tetragonal polymorph of Hf0.5Zr0.5O2 (P42/nmc) with tin replacing 12.5% of the host cations, stress-free, Hf14Zr14Sn4O64 SQS supercell, one configuration | r2SCAN+rVV10 (remark: this method missed its lab check) | total energy relative to the ferroelectric orthorhombic phase (Pca21) 44.1 meV per formula unit
a-InGaZnO4 (cooling rate 270 K/ps), O atom (bonded to 1 In and 2 Ga; 2.48 Å from the defect) at interstitial H (charge -1; as a hydroxyl; nearest metals Ga at 2.5 Å, Ga at 2.6 Å, Zn at 2.6 Å, Ga at 2.8 Å and Zn at 2.9 Å) | LAK on r2SCAN geometries (remark: such values missed their lab check; a learned potential made the glass; it may ionize in a larger cell; metals trap two of the electrons, and in HSE06 such forms are almost never as stable as charge +1) | ¹⁷O C_Q 4.60 MHz
CH3OH* fragmentation step giving CH3* + OH* on an Ni(111) slab | RPBE//rev-vdW-DF2 | activation energy (E_a) relative to the adsorbed reactant state 1.83 eV | saddle-point energy with respect to the gaseous reactant 1.83 eV
amorphous Ga-Zn oxide (Ga:Zn = 5:1), Zn atom (bonded to 5 O; 3.57 Å from the defect) at interstitial H (charge -1; as H on metal; nearest metals Ga at 1.6 Å, Ga at 2.5 Å, Ga at 2.8 Å, Ga at 3.0 Å and Ga at 3.3 Å) | LAK on r2SCAN geometries (remark: such values missed their lab check; a learned potential made the glass; usually not the lowest form at this charge) | electric quadrupole interaction constant C_Q(⁶⁷Zn) -8.8 MHz
amorphous phase of In-Ga-Zn-O with 4:2:3 cation stoichiometry, In atom (with a share of the trapped electrons; neighbours O at 2.13, 2.23, 2.26, 2.26 and 2.31 Å; nearest metal In at 2.75 Å; 2.09 Å from the defect) at an O vacancy holding one H (charge -1; as H on metal; the missing O was bonded to 3 In; nearest metals In at 1.4 Å, In at 2.1 Å, In at 2.3 Å, Zn at 2.9 Å and Zn at 3.3 Å) | HSE06 on r2SCAN geometries (remark: such values missed their lab check, which had only other elements; a learned potential made the glass; it may ionize in a larger cell; metals trap two of the electrons, and in HSE06 such forms are almost never as stable as charge +1) | ¹¹⁵In C_Q 193 MHz | asymmetry η_Q of the quadrupole coupling tensor 0.35
bare Cu(111), H2 adsorbed on a full inhibitor layer of methanesulfonic acid (bound by MeSO3H → CH3SO3* + ½ H2; 5.4 per nm²), 1.48 nm² cell, gas at 10 Pa | transition-state theory on r2SCAN+rVV10 (remark: this method missed its lab check on layers' densities and losses) | log10 of the equilibrium fractional coverage by the intact molecule at 250 °C, ignoring reactions -11.0
quartz (SiO2) [P3221], H_i defect | DD-RSH-CAM | nearest-neighbour distance d_NN of H (neighbour: O), charge +1 0.99 Å | nearest-neighbour distance d_NN of H (neighbour: Si), charge -1 1.53 Å
amorphous Ta2O5 with 4.7 OH per nm², tricarbonyl(trimethylenemethane)ruthenium adsorbed on a full inhibitor layer of acetic acid (bound by AcOH + OH* → C2H3O2* + H2O; 3.9 per nm²), less one molecule per cell,, 1.27 nm² cell, gas at 10 Pa | transition-state theory on optB88-vdW//r2SCAN+rVV10 (remark: not checked against measurements; one patch of a glass that a learned potential made; the slab has a lower form; with estimated vibrations) | log10 of the equilibrium fractional coverage by the intact molecule at 250 °C, ignoring reactions -1.2
gas-phase reaction YI3 + H2O → YI2(OH) + HI | ωB97M-V//PBE0-D3(BJ) (remark: not checked against measurements) | reaction enthalpy at 298 K 18.8 kJ/mol | reaction free energy at 298 K and 1 bar 15 kJ/mol | reaction free energy at 500 K and 1 bar 12 kJ/mol | reaction free energy at 700 K and 1 bar 7 kJ/mol
clean (2 × 1) Si(001) surface, band of the Si-H stretch of SiH bonded to three Si (one mode per cell) at the reacting site after the step SbH3(g) → SbH2* + H* (at the two atoms of one dimer (bare Si and bare Si)), 2.4 nm² per periodic cell | PBEsol (remark: the product may have lower forms) | mean bond distance of the stretching bonds 1.505 Å
gamma-TiAl, r2SCAN-optimized geometry | PBEsol + Boltzmann transport with a constant mean free path (remark: not checked against measurements) | transverse orbital magnetoresistance ratio averaged over three axes for field times mean free path of 100 T nm 0.68 % | transverse orbital magnetoresistance ratio averaged over three axes for field times mean free path of 1000 T nm 21 % | longitudinal orbital MR (three-axis average, field × mean free path = 100 T nm) 0.35 % | longitudinal orbital MR (three-axis average, field × mean free path = 1000 T nm) 11 %
single Pd adatom at a densely packed step edge of W(110) | transition-state theory on r2SCAN+rVV10 (remark: this method missed its lab check on barriers; the slab's magnetism may be an artefact) | step-edge diffusion hop rate per path along the lower side of the step at 25 °C 1.9e+06 s⁻¹ | step-edge diffusion hop rate per path along the lower side of the step at 100 °C 3e+07 s⁻¹ | step-edge diffusion hop rate per path along the lower side of the step at 250 °C 7.3e+08 s⁻¹ | step-edge diffusion hop rate per path along the lower side of the step at 400 °C 4.2e+09 s⁻¹
bond-cleaving attack of water, assisted by F⁻, on the Si–N bond of the Si3N4 cluster model Si(NH2)2(OH)-NHSiH3 in the aqueous phase, associative attack at 1 molar etchant, with 3 more water molecules included explicitly | ωB97M-V/SMD//B3LYP-D4 (remark: this method missed its lab check; in ωB97M-V/SMD it lies below a neighboring minimum, so is no barrier from that side) | G_rel of the 3rd TS (H transfer, T = 25 °C, zero at separated reactants) 55.7 kJ/mol | ΔG(isolated reactants → H-transfer TS4) at 25 °C 53.2 kJ/mol
a free-standing (0001) film of 5 cation layers cut from α (corundum, R-3c) Ga2O3, indexed on a 5.0 × 5.0 × 13.4 Å cell, bare | r2SCAN+rVV10 (remark: the same calculation in HSE06 missed its lab check; the k-mesh can miss a band edge) | bulk-referenced ionization potential (average of the two surfaces) 7.26 eV
RuF5* + H* → RuF4* + HF* step on the (0001) surface of Ru | r2SCAN+rVV10//rev-vdW-DF2 (remark: this method puts whole depositions too far uphill) | surface reaction energy ΔE, each adsorbate in its own cell 0.56 eV
cyclo[CH(SiCl)CHCHCHCH](ads) → Cp(ads) + SiCl(ads) on the mixed Ru/Si-terminated (110) surface of CsCl-structured RuSi | harmonic transition-state theory on RPBE//rev-vdW-DF2 | lg(k_fwd/s⁻¹) at 200 °C 5.2 | lg(k_fwd/s⁻¹) at 300 °C 6.6 | lg(k_fwd/s⁻¹) at 400 °C 7.5 | log₁₀(k_−1/s⁻¹), reverse step, per site with θ = 1 for each reacting adsorbate, T = 300 °C 9.4